Compound	Space group	Theory	Mean linear thermal expansion at 300 K by PBEsol [10⁻⁶/K]	Mean Grüneisen parameter at 300 K by PBEsol
KCu6As3	Cm	PBEsol, quasi-harmonic to first order	21.9	1.12